formula & space group & system & functional & remark & result \\
\hline
monoclinic ordered Sn0.2Ge0.8 & Cm, monoclinic & Bi replacing Sn (site 1 of 2), substitution level 1/6 & DFT (r2SCAN) & - & substitutional energy 1.05 eV \\
orthorhombic Sr2IrGe & Amm2, orthorhombic & (110) surface, film thickness 9.5 Å & MACE-MPA-0 (machine-learned potential) & - & surface energy γ 0.67 J m-2 \\
triclinic NbReS4 & P-1, triclinic & Bi replacing Nb, substitution level 1/6 & r2SCAN+D3(BJ) & - & near-Fermi-level density of states (DOS, window half-width ≈ 0.4 eV) 0.269 states/eV per atom \\
orthorhombic CrMn2C & Cmcm, orthorhombic & - & DFT (PBEsol) & - & softest optical mode frequency at q = 0 (negative if unstable) 156.4 cm^-1 \\
triclinic Hf2Zr2S3Se5 & P1, triclinic & neutral Zr-on-Hf antisite (next to 6 Se), 24-atom simulation cell, with respect to the elemental phases & DFT (r2SCAN) & doubtful: it includes the strain energy of another functional's geometry & E_form -0.02 eV \\
rhombohedral BaSrPtZn & R3m, rhombohedral & Ca replacing Sr, substitution level 1/7 & r2SCAN+SOC & doubtful: it includes the strain energy of another functional's geometry & substitutional energy 0.03 eV \\
orthorhombic SrCa2ZnN & Pmmm, orthorhombic & C replacing N, substitution level 1/6 & DFT (PBEsol) & - & substitutional energy 3.45 eV \\
chalcopyrite CuBSe2 & I-42d & - & DFT (r2SCAN) & - & a-axis length 5.291 Å; unit-cell edge length c 9.666 Å \\